Computed values

According to harmonic transition-state theory on optB88-vdW//rev-vdW-DF2, Co–ligand bond scission in Co(CH3N(CH2)CH2CH2N(CH3)CH3)* forming Co* and CH3N(CH2)CH2CH2N(CH3)CH3* on CoSi2(111) with Si termination (remark: the same calculation in rev-vdW-DF2 missed its lab check on barriers) has a log₁₀ of the forward rate constant k_f (s⁻¹) at 200 °C of 3.9, a log₁₀ of the forward rate constant k_f (s⁻¹) at 300 °C of 5.5, a log₁₀ of the forward rate constant k_f (s⁻¹) at 400 °C of 6.7 and a log10(k_rev/s⁻¹) at 300 °C, per site at unit coverages of 9.1. At the PBEsol + a Boltzmann-Landauer line model level, a polycrystalline silver (fcc) interconnect line with a 2 nm insulating liner (trench AR 2, 295 K, non-specular walls, grains one line-width long) (remark: not checked against measurements; some of the line model's inputs missed their lab checks; the grain boundaries' resistance may not be converged; the grain boundaries' resistance may depend on the cell) shows a R/L at 10 nm trench width of 1250 Ω/μm, a R/L at 15 nm trench width of 273 Ω/μm, a R/L at 20 nm trench width of 105 Ω/μm and a R/L at 50 nm trench width of 7.26 Ω/μm.